Within DFT (r2SCAN), the boron-vacancy pair (BGa–VN) in GaN (gallium nitride) (charge +1, C3v symmetry, local vibrational mode: the 5th highest of 5, 2-fold degenerate, in a phonon gap) (remark: its lab check passed, but had no case like this) is found to have a ¹¹B→¹⁰B isotope shift of the harmonic frequency for the defect's B atom of 3.6 cm^-1.
The niobium-silicon pair (NbHf–SiHf) in monoclinic hafnium oxide in P2_1/c, #14 (charge 0, C1 symmetry, local vibrational mode: the 2nd highest of 2, mainly a stretch of O-Si) was studied in DFT (r2SCAN) (remark: its lab check passed, but had no case like this; may lie within the host's longitudinal optical band), where its isotopic shift Δν in the harmonic approximation (³⁰Si relative to ²⁸Si at the Si atom of the defect) equals -7.0 cm^-1 and its harmonic wavenumber shift Δν for ¹⁸O-for-¹⁶O substitution at one oxygen atom 1.66 Å from the defect's silicon equals -27.1 cm^-1.